DFT results

* Hf_i in amorphous Pd80Si20, geometry-optimized from the largest cavities, site average: RPBE on r²SCAN geometries (remark: not checked against measurements; a learned potential made the glass; other atoms move most in some hops) solution energy at the transition state of the lowest-barrier hop (bulk Hf reference) -0.63 eV
* clean monoclinic HfO2(001) slab, C atom (in C6H15O3Si; bonded to 2 H, O and C; C-O 1.49 Å, C-C 1.50 Å) of reacted Si(OEt)4 (split into C6H15O3Si (on Hf and O) and C2H5O (on Hf)), surface coverage 0.95 nm⁻²: HSE06 ΔSCF on r²SCAN+rVV10 geometries (remark: not checked against measurements; the surface is metastable, as it has a lower form; other products may be lower) C 1s CLS relative to the free Si(OEt)4 molecule, C bound to 2 H, O and C 0.98 eV